With G0W0@r2SCAN, we obtain for kyawthuite (BiSbO$_{4}$) a computed excess of the least direct gap over the band gap by G0W0, before the exciton of 0.06 eV. Calculations on Li4Mg24Zn8Hf3O40 in P1 with G0W0@r2SCAN yield a computed excess of the least direct gap over the band gap by G0W0, before the exciton of 0.02 eV. Calculations on MgZnO2 in Pna21 with G0W0@r2SCAN yield a computed excess of the least direct gap over the band gap by G0W0, before the exciton of 0.00 eV. With G0W0@r2SCAN, we obtain for ordered Na$_{0.4}$Li$_{1.6}$O in I4/mmm, no. 139 a computed excess of the least direct gap over the band gap by G0W0, before the exciton of 0.00 eV. With G0W0@r2SCAN, we obtain for rubidium lead titanium oxide (Rb$_{2}$Pb$_{2}$Ti$_{2}$O$_{7}$) in P-3m1, no. 164 a computed excess of the least direct gap over the band gap by G0W0, before the exciton of 0.27 eV. Calculations on Li2Mg5In2O9 in Cm with G0W0@r2SCAN yield a computed excess of the least direct gap over the band gap by G0W0, before the exciton of 0.17 eV. Calculations on scandium iridium sulfide (Sc$_{3}$IrS$_{6}$) in Fdd2, no. 43 with G0W0@r2SCAN yield a computed excess of the least direct gap over the band gap by G0W0, before the exciton of 0.00 eV. With G0W0@r2SCAN, we obtain for Cd2Zn2(SH)S3Br in P21/m a computed excess of the least direct gap over the band gap by G0W0, before the exciton of 0.00 eV. With G0W0@r2SCAN, we obtain for Ga2 Mg1 P4 Si1 in I-42m, no. 121 a computed excess of the least direct gap over the band gap by G0W0, before the exciton of 0.00 eV. Calculations on Li2BaSnS4 in I-42m with G0W0@r2SCAN yield a computed excess of the least direct gap over the band gap by G0W0, before the exciton of 0.00 eV.